First-principles data

O4 Rb1 Ti2 [C2/m] by r²SCAN → theoretical direct gap Eg^dir 0.49 eV
Ga2 Ge1 Mg1 O6 [R3] by r²SCAN → net magnetic moment μ 0.00 Bohr magnetons per atom
Be1 Ni2 V1 (101̄6) surface [P6₃/mmc], spin-paired calculation by PBEsol → surface formation energy 2.83 J m-2
Cu1 Se2 Y1 [P3m1] by an optimally tuned hybrid (PBE-based) → tuned SR EXX fraction 33.9 %, spread of the WF selected for tuning 2.56 Å²
B4 Mg1 [Pnma] by HSE06 → theoretical direct gap Eg^dir 1.08 eV
N3 Sc1 Ti5 (010) surface [C2/m] by PBEsol → surface formation energy 2.00 J m-2
HgFe16Ge7O32 [Cm] by r²SCAN+U (remark: the magnetic order is undecided) → maximum local moment m_max 3.86 μ_B, magnetization 0.00 T, energy gain of the FM state over the most stable alternative spin configuration -11 meV per magnetic atom
LiY2I3 [I4/mmm] by r²SCAN+rVV10 → G 18 GPa, Young's modulus of elasticity 44 GPa
Ba2 Fe3 La1 O8 [P4/mmm] by r²SCAN+U → E_form -2.54 eV per atom
Ba1 Ga12 O19 [P6₃mc], point defect Naᵢ by the study of a defect (r²SCAN, against HSE06's band edges) → defect formation enthalpy at mid-gap EF under the growth conditions most favourable to the defect 0.97 eV, formation energy of interstitial Na at mid-gap, referenced to elemental Na -0.38 eV
ThCr2Si2-type SmCo₂Si₂ by r²SCAN → density ρ 7.23 g cm⁻³, formation energy with respect to competing phases -85 meV atom⁻¹, DOS at EF 0.46 per eV per atom
Cd14 Ge1 Se16 [I4̄2m] by r²SCAN+rVV10 → E_form -0.64 eV per atom